Calculated properties

compound  symmetry  case  method  isotropic ¹⁷O hyperfine coupling a [MHz]  axial ¹⁷O hyperfine coupling b (A∥ = a + 2b) [MHz]  quadrupole coupling eQVzz/h of ¹⁷O [MHz]  net spin on the atom (in its Voronoi cell) [electrons]
alpha-Al2O3  R-3c  Cu on Al's site, charge 0, spin 1, about C3 symmetry, nucleus: O with 4 Al at 1.86 to 1.97 Å, 4.66 Å from the atom with the most spin, mean of 3 alike  PBEsol on HSE06 geometries  -1.12  -1.19  2.12  0.013